Simulation summary

PET-OMat-S (machine-learned potential) gives neutral antisite Sb on the In sublattice (site 2 of 2) in InAl2Sb3 [Pm] (48-atom cell, μ_i = μ_i(pure element)) a formation enthalpy of 1.2 eV. TM gives an I dopant on a Se site (site 2 of 2) in Y8GaSe4S3 [R-3m] (6.25% I doping) a N(E) within ~0.4 eV of E_F of 0.400 states/eV per atom. DFT-r2SCAN predicts that Mg5Zr4 (101) [I4/mmm] (d_slab = 7.6 Å) has a N(E) within ~0.2 eV of E_F of 1.000 states/eV per atom. HSEsol gives the (100) face of AgZnPO4 (silver zinc phosphate) [I-4] (d_slab = 10.2 Å) a calculated electronic band gap of 3.8 eV.